First-principles data

Si3N4(0001) (β phase, NH2: 6.0 nm⁻², NH: 6.0 nm⁻²), O atom (in Cl2OV; bonded to V) of the adsorbed product of the step N-H* + VOCl3 → N-VOCl2* + HCl, coverage 0.67 per nm²
functional: HSE06 ΔSCF on r²SCAN+rVV10 geometries
remark: not checked against measurements; the product may have lower forms; less sure, as electrons probably drifted into a level that the hole pulls down
core-level O 1s binding-energy shift (relative to O bonded to V in gaseous VOCl3): -3.38 eV

In-Zn-O in the amorphous phase (In:Zn at. ratio 2:1), O atom (neighbours Zn at 1.92 Å (which has 4 O), In at 2.04 Å (5 O), In at 2.13 Å (6 O); 3.05 Å from the defect) at an O vacancy holding one H (charge -1; as H on metal; the missing O was bonded to 3 In and 1 Zn; nearest metals In at 1.8 Å, In at 2.3 Å, Zn at 2.7 Å, In at 3.7 Å and In at 3.8 Å)
functional: LAK ΔSCF on r²SCAN geometries
remark: not checked against measurements; a learned potential made the glass; it may ionize in a larger cell; metals trap two of the electrons, and in HSE06 such forms are almost never as stable as charge +1; without the cell's charged background, about 0.2 eV higher per unit of positive charge
core-level O 1s binding-energy shift (relative to its element's mean in the defect-free film): -1.07 eV

HfO2-covered Si(001), O atom (bonded to 3 Hf at 2.03 to 2.14 Å; 2.8 Å from the defect's centre; 7.2 Å into the amorphous HfO2 from the interface) at an O vacancy (charge 0; 6.6 Å into the amorphous HfO2 from the interface) in a stack
functional: r²SCAN ΔSCF on HSE06 geometries
remark: atoms' shifts narrowly missed their lab check; one small model of the interface
core-level O 1s binding-energy shift (relative to the mean line inside the amorphous HfO2 without the defect): -0.29 eV

amorphous Al2O3/amorphous InGaZnO4 heterostructure, O atom (bonded to 2 Ga at 1.83 to 1.87 Å and 1 Zn at 2.04 Å; 2.1 Å from the defect's centre; 2.2 Å into the amorphous InGaZnO4 from the interface) at an O vacancy (charge +2; 3.9 Å into the amorphous InGaZnO4 from the interface) in a stack
functional: r²SCAN ΔSCF on HSE06 geometries
remark: atoms' shifts narrowly missed their lab check; one small model of the interface; includes a wider rearrangement of the stack; an unsure alignment
core-level O 1s binding-energy shift (relative to the mean line inside the amorphous InGaZnO4 without the defect): 0.96 eV